ordered Sn0.2Ge0.8 (I41/a); DFT-r2SCAN; ΔEf: 0.02 eV/atom
La5Ni2Si3 (Cmcm); DFT-r2SCAN; ΔEf: -0.62 eV/atom
Ta12Ge2C11 (P-3m1); DFT-r2SCAN; ΔEf: -0.61 eV/atom
radium telluride (P63/mmc); r²SCAN+rVV10; ΔEf: -1.92 eV/atom
ReMgCN (P63mc); r²SCAN+rVV10; ΔEf: -0.35 eV/atom
Zr7N8 (P-1); DFT-r2SCAN; ΔEf: -1.89 eV/atom
Ru2PtSn6 (P-3m1); DFT-r2SCAN; ΔEf: -0.20 eV/atom
magnesium tantalate (Pbcn); DFT-r2SCAN; ΔEf: -3.15 eV/atom